α-cristobalite SiO2(101) with 4.9 single silanols per nm², surface O atom (bonded to Si, and to W of the adsorbate; 0.4 Å below the adsorbate-free surface's top heavy atom) beside the adsorbed product of the step O-H* + WCl5 → O-WCl4* + HCl, coverage 0.61 per nm² by r2SCAN ΔSCF on r2SCAN+rVV10 geometries (remark: its lab check passed, but had no case like this; the product may have lower forms) → oxygen 1s ionisation energy referred to the adsorbate-free surface's vacuum level after calibration against a single measured line 538.72 eV, O 1s binding energy shift relative to the substrate peak 0.74 eV, O 1s BE shift from the substrate line (initial-state part only) 1.85 eV, O 1s final-state shift vs. the substrate line -1.11 eV
hydroxylated α-Al2O3(0001), with 15.3 bridging OH per nm², surface O atom (bonded to 2 Al, and to Hf of the adsorbate; level with the adsorbate-free surface's top heavy atom; one of 3 alike) beside the adsorbed product of the step O-H* + (O)2Hf(NEtMe)2* → (O)3Hf(NEtMe)* + HNEtMe (earlier: Hf(NEtMe)4 binds at O-H and loses NEtMe as HNEtMe, then the grafted group loses NEtMe as HNEtMe to another O-H), coverage 0.73 per nm² by HSE06 ΔSCF on r2SCAN+rVV10 geometries (remark: its lab check passed, but had no case like this; the product may have lower forms) → oxygen 1s ionisation energy referred to the adsorbate-free surface's vacuum level after calibration against a single measured line 534.17 eV, O 1s binding energy shift relative to the substrate peak 0.02 eV
hydroxylated (-111) surface of monoclinic HfO2 with 2.3 terminal and 2.3 bridging OH groups per nm², surface O atom (bonded to 2 H and Hf; donating an H bond to Cl; 0.2 Å above the adsorbate-free surface's top heavy atom) beside reacted Si2Cl6 (split into Cl5Si2 (on Hf and O) and Cl (on Hf)), adsorption density 0.76 nm⁻² by PBEsol ΔSCF on r2SCAN+rVV10 geometries (remark: its lab check passed, but had no case like this; other products may be lower) → oxygen 1s ionisation energy referred to the adsorbate-free surface's vacuum level after calibration against a single measured line 538.97 eV, O 1s binding energy shift relative to the substrate peak 3.63 eV